First-principles data

According to GGA-PBE, LaLiP2O7 [I-4m2] (same cell size and shape as LiLaSb2O7) (remark: doubtful) has a density of states within about 0.4 eV of the Fermi level of 0.137 states/eV per atom.
According to LAK, Ni3PdRu4Si4 [Pm] has a density of states within about 0.4 eV of the Fermi level of 0.646 states/eV per atom.
At the GGA-PBEsol level, NiPt6Ge [P4/mmm] shows a density of states within about 0.4 eV of the Fermi level of 1.177 states/eV per atom.
According to GGA-PBEsol, Ga7Cs [R-3m] ([0001] axis strained uniaxially by +2%) has a density of states within about 0.4 eV of the Fermi level of 0.214 states/eV per atom, an energy relative to the unstrained cell of 1.910 meV/atom and a uniaxial stress, positive in tension of 1.524 GPa.
At the GGA-PBE level, Al2Mo3Ti3C4 [P-3m1] shows a density of states within about 0.4 eV of the Fermi level of 0.402 states/eV per atom.
According to GGA-PBE, WSiC2 [Pm] (ε = +1.5% along [010], all other strain components zero) has a density of states within about 0.4 eV of the Fermi level of 0.359 states/eV per atom, an energy relative to the unstrained cell of 2.808 meV/atom and a uniaxial stress, positive in tension of 5.223 GPa.
At the r2SCAN+D3(BJ) level, simple cubic Sb (initialized in the P21/m phase) (remark: doubtful) shows a density of states within about 0.4 eV of the Fermi level of 0.521 states/eV per atom.
According to r²SCAN, Mo2TiWTe8 [Pmm2] ([100] axis strained uniaxially by +1.5%) has a density of states within about 0.4 eV of the Fermi level of 0.377 states/eV per atom.
At the GGA-PBE level, Pt3VSSe7 [P3m1] shows a density of states within about 0.4 eV of the Fermi level of 0.382 states/eV per atom, a spin polarisation near the Fermi level of 56.07 % and a largest spin moment on one atom of 1.498 μB.
At the LDA level, MnB2 [P6/mmm] shows a density of states within about 0.4 eV of the Fermi level of 0.304 states/eV per atom and a largest spin moment on one atom of 1.962 μB. In the lab, it shows an ordered moment of 2.6 μB (for Mn, 77 K).
At the r²SCAN level, Ni4Pd4Ge3Si5 [Pm] shows a density of states within about 0.4 eV of the Fermi level of 0.273 states/eV per atom.
At the vdW-DF-C09 level, Pb2Li7 [Cmmm] ([100] axis strained uniaxially by +0.75%) shows a density of states within about 0.4 eV of the Fermi level of 0.199 states/eV per atom.
At the LDA level, NbTaTiN3 [Pmm2] ([001] axis strained uniaxially by -1%) shows a density of states within about 0.4 eV of the Fermi level of 0.430 states/eV per atom.
At the RPBE level, Ti3VSi8 [Amm2] (-2.4% biaxial strain in the (001) plane) shows a density of states within about 0.4 eV of the Fermi level of 0.370 states/eV per atom.
According to GGA-PBEsol, CuInSiO4 [I212121] (at 3 GPa) has a density of states within about 0.4 eV of the Fermi level of 0.393 states/eV per atom.
According to TPSS, Ru4Pt2NiAl7 [P4mm] (at 4 GPa) has a density of states within about 0.4 eV of the Fermi level of 0.430 states/eV per atom.